Computed values

compound	system	method	remark	result
polar o-Hf0.5Zr0.5O2 (Pca2_1) with a cation sublattice that is 12.5% Mo and 6.25% vacant, the vacancies compensating the Mo	zero pressure, one Zr14Hf12Mo4O64 SQS	r2SCAN+rVV10	-	calculated density 7.304 g/cm3; effective frequency of the polar lattice vibrations 284 cm^-1
Sc-doped monoclinic ZrO2 (P21/c) with Sc on 6.25% of cation sites and charge-compensating vacancies on 1.56% of O sites	epitaxially strained to the (001) plane of the polar phase at -1% biaxial strain, in its own lowest-energy orientation, single Zr30Sc2O63 SQS	r2SCAN+rVV10	-	calculated density 5.789 g/cm3; effective frequency of the polar lattice vibrations 361 cm^-1
Sr-doped monoclinic Hf0.5Zr0.5O2 (P21/c) with Sr on 3.12% of cation sites and charge-compensating vacancies on 1.56% of O sites	epitaxially strained to the (111) plane of the polar phase at +1% biaxial strain, in its own lowest-energy orientation, single Zr16Hf15SrO63 SQS	r2SCAN+rVV10	-	calculated density 8.136 g/cm3; effective frequency of the polar lattice vibrations 336 cm^-1
Ba-doped tetragonal (P42/nmc) Hf0.5Zr0.5O2 with Ba on 3.12% of cation sites and compensating vacancies on 1.56% of O sites	epitaxially strained to the (111) plane of the polar phase at -1% biaxial strain, in its own lowest-energy orientation, single Zr16Hf15BaO63 SQS	r2SCAN+rVV10	the tetragonal cell is distorted, and is tetragonal only on average	calculated density 8.153 g/cm3; effective frequency of the polar lattice vibrations 266 cm^-1
wurtzite AlN co-doped with Ca (8.33% of cation sites) and Hf (8.33% of cation sites)	zero pressure, one Al40Ca4Hf4N48 SQS	r2SCAN+rVV10	-	calculated density 4.055 g/cm3; effective polar optical phonon frequency in the plane normal to c 618 cm^-1; c-axis effective polar phonon wavenumber 541 cm^-1
t-phase ZrO2 (space group P42/nmc)	coherent with the (111) plane of the polar phase at 0% biaxial strain, in its own most stable orientation	r2SCAN+rVV10	-	calculated density 6.081 g/cm3; effective frequency of the polar lattice vibrations 209 cm^-1
wurtzite Al0.83Sc0.17N with Y on 4.17% of the cation sites	stress-free, one quasi-random Al38Sc8Y2N48 cell	r2SCAN+rVV10	-	calculated density 3.447 g/cm3; effective polar optical phonon frequency in the plane normal to c 624 cm^-1; c-axis effective polar phonon wavenumber 536 cm^-1
wurtzite Zn0.67Mg0.33O with 4.17% uncompensated vacancies on the oxygen sublattice	zero pressure, one Zn32Mg16O46 SQS	r2SCAN+rVV10	-	calculated density 4.852 g/cm3; effective polar optical phonon frequency in the plane normal to c 430 cm^-1; c-axis effective polar phonon wavenumber 400 cm^-1
polar orthorhombic (Pca21) Hf0.5Zr0.5O2 with Ti on 6.25% of the cation sites	(111)-oriented film at +1% biaxial strain, single Hf15Zr15Ti2O64 special quasirandom structure	r2SCAN+rVV10	-	calculated density 7.974 g/cm3; effective frequency of the polar lattice vibrations 287 cm^-1
Gd-doped tetragonal (P42/nmc) Hf0.5Zr0.5O2 with Gd on 12.5% of cation sites and compensating vacancies on 3.12% of O sites	epitaxially strained to the (001) plane of the polar phase at -2% biaxial strain, in its own lowest-energy orientation, single Hf14Zr14Gd4O62 SQS	r2SCAN+rVV10	the tetragonal cell is distorted, and is tetragonal only on average; nearer to cubic than to tetragonal	calculated density 8.379 g/cm3; effective frequency of the polar lattice vibrations 272 cm^-1
amorphous MgAl2O4	-	r2SCAN+rVV10	a learned potential made the glass	ρ_m 3.11 g/cm3
Y-doped tetragonal (P42/nmc) Hf0.5Zr0.5O2 with Y on 12.5% of cation sites and compensating vacancies on 3.12% of O sites	epitaxially strained to the (111) plane of the polar phase at +2% biaxial strain, in its own lowest-energy orientation, single Hf14Zr14Y4O62 SQS	r2SCAN+rVV10	the tetragonal cell is distorted, and is tetragonal only on average	calculated density 7.738 g/cm3; effective frequency of the polar lattice vibrations 254 cm^-1
Gd-doped wurtzite AlN with Gd on 16.7% of cation sites	(0001)-oriented film at -2% biaxial strain, single Al40Gd8N48 special quasirandom structure	r2SCAN+rVV10	-	calculated density 4.638 g/cm3; effective polar optical phonon frequency in the plane normal to c 608 cm^-1; c-axis effective polar phonon wavenumber 545 cm^-1
Eu-doped tetragonal (P42/nmc) Hf0.5Zr0.5O2 with Eu on 18.8% of cation sites and compensating vacancies on 4.69% of O sites	zero pressure, one Hf13Zr13Eu6O61 SQS	r2SCAN+rVV10	the tetragonal cell is distorted, and is tetragonal only on average; nearer to cubic than to tetragonal	calculated density 8.176 g/cm3; effective frequency of the polar lattice vibrations 247 cm^-1
O-deficient orthorhombic Pca2_1 ZrO2 with uncompensated vacancies on 1.56% of the O sites	(111) thin film biaxially strained by 0%, Zr32O63 simulation cell	r2SCAN+rVV10	-	calculated density 6.024 g/cm3; effective frequency of the polar lattice vibrations 309 cm^-1
monoclinic HfO2, space group P21/c	coherent with the (101) plane of the polar phase at +2% biaxial strain, in its own most stable orientation	r2SCAN+rVV10	-	calculated density 10.791 g/cm3; effective frequency of the polar lattice vibrations 354 cm^-1